{"compound": "clean strained Si(001)-(2×1), ε_∥ = +1.5%", "system": "reaction SiH3CH3(g) → SiH2CH3* + H* (dissociative adsorption) at the two atoms of one dimer (bare Si and bare Si), lateral cell area of 2.44 nm²", "method": "HSE06-D3(BJ)//r²SCAN+rVV10", "remark": "not checked against measurements", "precursor-state adsorption energy before reaction (negative = bound) [eV]": -0.67, "E(product) − E(separated reactants) [eV]": -2.44}
{"compound": "α-cristobalite SiO2(101) with single silanols (one OH per surface Si) at 4.9 per nm²", "system": "reaction O-SiMe3* + SiH(NMe2)3 → O-SiH(NMe2)2* + SiMe3(NMe2) (inhibitor's displacement; following O-H* + SiMe3(NMe2) → O-SiMe3* + HNMe2; the grafted Si is bonded to one O of the surface), lateral cell area of 1.63 nm²", "method": "ωB97M-V//r²SCAN+rVV10", "remark": "not checked against measurements", "precursor-state adsorption energy before reaction (negative = bound) [eV]": -1.07, "net reaction energy including product desorption, from separated reactants to separated products [eV]": -0.02, "best-site reaction energy including product desorption, from separated reactants to separated products (best of the sites found) [eV]": -0.15, "E_rxn with the gaseous product still adsorbed, relative to the separated reactants [eV]": -0.57, "product desorption energy [eV]": 0.56}